Q: What does r2SCAN+D3(BJ)-ATM give for an Ir₅Mo(0 1 0) slab [C2/m, monoclinic] (7.7 Å thick film)?
A: The surface formation energy is 3.58 J/m2.